Computed values

Ba2PbS3 [P-3m1], on the lattice of Ba2CaS3
functional: HSE06
calculated minimum vertical band gap: 2.873 eV

Ca3Se2S [Pm]
functional: DD-r2SCANH
calculated minimum vertical band gap: 4.059 eV

ordered Sc2Si1.5Ge0.5O7 [R-3m]
functional: evGW@r2SCAN
calculated minimum vertical band gap: 7.387 eV
median of the optical transition energies: 13.52 eV

ScPS4 (scandium thiophosphate) [P-1], -1.5% biaxial strain in the (001) plane
functional: MN15
calculated minimum vertical band gap: 4.607 eV

V4Co5Sb5 [I-4], +2% biaxial strain in the (100) plane
functional: mBJ
calculated minimum vertical band gap: 1.050 eV

BiAgRbCs [P21/m]
functional: TASK
calculated minimum vertical band gap: 2.165 eV

PdK2S2 [Cmc21]
functional: LDA
calculated minimum vertical band gap: 1.393 eV

C4H12F4O2Te2Ge2 [P-1], at 4.5 GPa
functional: LC-ωPBE
calculated minimum vertical band gap: 9.432 eV